## ε-Ti2N, under +4.5% shear between [110] and [001]
PET-OMat-S (machine-learned potential) results
elastic strain energy: 10.55 meV/atom
shearing stress: 6.142 GPa

## SnC (space group R3m)
GGA-PBEsol results
hole effective mass (harmonic mean over directions): 0.212 mₑ

## GaCoF6 (space group R-3)
WC results
spin polarisation near the Fermi level: -99.99 %
maximum local spin moment: 3.075 Bohr magnetons

## Sc3In3WO12 (space group R3)
r²SCAN results
volume: 11.9 A^3/atom

## CsBe4Sb3 (space group P4/mmm)
WC results
volume: 22.6 A^3/atom

## VPt3Se5Te3 (space group P3m1)
optB88-vdW results
remark: doubtful: it includes the strain energy of another functional's geometry
ΔE_f: -0.38 eV per atom

## Na3PTe4 (space group Pmn21)
HSE results
mass per unit volume: 3.791 g cm⁻³
⟨d_NN⟩: 2.754 angstrom
lattice constant a: 8.950 angstrom
lattice constant b: 7.147 angstrom
unit-cell edge length c: 8.360 angstrom
mean first-shell distance at the Te site: 2.479 angstrom

## In3Sc2N5 (space group C2/m)
GW (G0W0 from HSE06) results
theoretical E_g^dir: 2.835 eV